DFT results

Task: estimate the r²SCAN result for orthorhombic BaSi2 in Pnma, orthorhombic (+1.2% biaxial strain in the (100) plane).
Answer: effective mass of electrons 0.42 mₑ

Q: What does LDA give for BaPdBN in P4/nmm?
A: The DOS near EF (about ±0.2 eV) is 0.162 states/eV per atom.

Task: estimate the HSE result for Ge4RuP4 in P1, triclinic.
Answer: calculated band gap Eg 1.97 eV

Task: estimate the GGA-PBEsol result for VFeCoGa in F-43m, cubic (+1.6% uniaxial strain along [001]).
Answer: DOS near EF (about ±0.2 eV) 0.816 states/eV per atom, mean magnitude of the group velocity on the Fermi surface 1.460 10⁵ m/s, spin polarisation in the vicinity of the Fermi level 78.18 %, largest single-site spin moment (m_max) 0.539 μ_B, magnetocrystalline anisotropy energy (MAE, easy axis positive) 0.006 meV/atom and uniaxial magnetocrystalline anisotropy constant Ku (positive for easy axis) 0.084 MJ/m³

Task: estimate the HSE06+D3(BJ) result for NbW3S3Se5 in P3m1, trigonal.
Answer: DOS near EF (about ±0.4 eV) 0.204 states/eV per atom

Task: estimate the PET-MAD-S 1.6 (machine-learned potential) result for Ba2Cd2AsSbF2 in P4mm, tetragonal.
Answer: elastic stiffness coefficient c44 26.74 GPa, Hill-averaged Poisson ratio 0.273, speed of sound (longitudinal, polycrystalline) 3.495 km/s, aggregate shear-wave velocity VS 1.954 km/s and Debye temperature (elastic) 222.3 K

Task: estimate the HSE result for AgCuHgGeTe4 in C2, monoclinic (I-4 order).
Answer: calculated band gap Eg 0.24 eV

Q: What does GGA-PBEsol give for ZrCr2AlC2 in P63/mmc?
A: The cell volume per atom is 11.8 Å³/atom.

In the lab, unstrained Sc2O3 (Ia-3) shows a band gap of 6.0 eV (approximate) and a Young's modulus of 225 GPa (ceramic). In the lab, unstrained Sc2O3 (cubic, Ia-3) shows a shear modulus of 90 GPa (293 K).
Task: estimate the LC-ωPBE result for Sc2O3 in P63/mmc, hexagonal (on the lattice of Ga2O3).
Answer: calculated Eg (direct) 10.80 eV, shear modulus (VRH average) 70.78 GPa, E_VRH 199.8 GPa, elastic stiffness coefficient c11 555.9 GPa, elastic stiffness coefficient c12 476.4 GPa and elastic stiffness coefficient c13 225.1 GPa

Task: estimate the r²SCAN result for LuSc5Se4S4 in P-1, triclinic.
Answer: cell parameter a 6.525 angstrom, lattice parameter b 7.505 angstrom, c-axis length 7.582 angstrom, volumetric mass density 4.592 g/cm³ and average nearest-neighbor distance 2.640 angstrom

Task: estimate the SevenNet-l3i5 (machine-learned potential) result for Cu2InAlO4 in P2/m, monoclinic.
Answer: E_f -1.55 eV per atom

Q: What does HSE give for BaMg2Cd3 in P4/mmm, tetragonal?
A: The calculated band gap Eg is 0.00 eV.

Task: estimate the r²SCAN result for Sr2SnO4 in P21/c, monoclinic (+1.6% uniaxial strain along [010]).
Answer: E(ε) − E(0) 1.556 meV/atom and longitudinal stress in uniaxial tension (+) or compression (−) 2.001 GPa

Task: estimate the MS2 result for In2F3 in C2/m, monoclinic (remark: doubtful: it includes the strain energy of another functional's geometry).
Answer: E_f -1.90 eV per atom

Task: estimate the r²SCAN result for Pb3MgSnSe5 in R-3m, rhombohedral (R-3m order with 0% unlike pairs).
Answer: E − E(R3m ordering) -3.533 meV/atom

Task: estimate the GGA-PBEsol result for MgTiTe2 in P63/mmc (on the lattice of MgZrTe2).
Answer: shear modulus (VRH average) 30.29 GPa, E_VRH 75.84 GPa, elastic stiffness coefficient c11 82.70 GPa, elastic stiffness coefficient c12 28.23 GPa, elastic stiffness coefficient c13 34.91 GPa and elastic stiffness coefficient c33 100.5 GPa

Q: What does BEEF-vdW give for Y4AlSb5 in I4/m, tetragonal?
A: The DOS near EF (about ±0.2 eV) is 0.345 states/eV per atom.

Q: What does GGA-PBEsol give for Ta3Ru3AgAl in Pmm2 (on the lattice of Mo3Ru3AgAl)?
A: The Debye temperature (elastic) is 367.5 K.

Task: estimate the GGA-PBEsol result for Mn2FePtNi2 in P3m1.
Answer: DOS near EF (about ±0.2 eV) 1.184 states/eV per atom, spin polarisation in the vicinity of the Fermi level -9.72 % and largest single-site spin moment (m_max) 3.290 μ_B

Task: estimate the LDA result for In3PAsSb in Pm, monoclinic (-1% biaxial strain in the (001) plane).
Answer: cell volume per atom 28.3 Å³/atom

Q: What does r²SCAN give for Cu2SiTe3 in Cm, monoclinic?
A: The DOS near EF (about ±0.4 eV) is 0.315 states/eV per atom.

Task: estimate the MACE-MPA-0 (machine-learned potential) result for HfWN2 in P-6, hexagonal (-0.8% biaxial strain in the (10-10) plane).
Answer: cell volume per atom 11.6 Å³/atom

Q: What does r²SCAN give for WMn2Zn in P4/mmm, tetragonal?
A: The magnetic moment is 1.31 μB per atom.

Q: What does GGA-PBEsol give for Sr2ZrSnO6 in Pmm2, orthorhombic?
A: The effective mass of electrons is 0.32 mₑ.

Q: What does r²SCAN give for BaPd2AsSb in I4/mmm, tetragonal (+4.5% shear strain between [001] and [110])?
A: The DOS near EF (about ±0.2 eV) is 0.397 states/eV per atom, the E(ε) − E(0) is 6.080 meV/atom and the τ is 1.869 GPa.

Q: What does MS2 give for AgRu in Pm-3m, cubic?
A: The cell volume per atom is 15.0 Å³/atom.

Task: estimate the HSE result for Y2TaNbSn2 in P-4m2, tetragonal.
Answer: calculated band gap Eg 0.00 eV

Q: What does vdW-DF-cx give for BaCdZn2 in R3m, rhombohedral?
A: The DOS near EF (about ±0.2 eV) is 0.713 states/eV per atom and the mean magnitude of the group velocity on the Fermi surface is 4.308 10⁵ m/s.

Q: What does PET-MAD-S 1.6 (machine-learned potential) give for Cu3Ni3Sn2 in Pm, monoclinic (+2.4% biaxial strain in the (010) plane)?
A: The E(ε) − E(0) is 9.859 meV/atom and the mean biaxial stress (tension positive) is 4.720 GPa.

Task: estimate the HSE result for Hf2Zr2CrN5 in Immm, orthorhombic (spins alternating (001) planes).
Answer: magnetic moment 0.00 μB per atom

Task: estimate the GGA-PBEsol result for Nb3WFe2 in P4/mmm, tetragonal (spins ferromagnetic).
Answer: DOS near EF (about ±0.4 eV) 0.889 states/eV per atom, spin polarisation in the vicinity of the Fermi level 27.30 % and largest single-site spin moment (m_max) 1.084 μ_B

Task: estimate the rev-vdW-DF2 result for NbTiS2Se2 in R3m, rhombohedral (at 3 GPa).
Answer: cell volume per atom 19.2 Å³/atom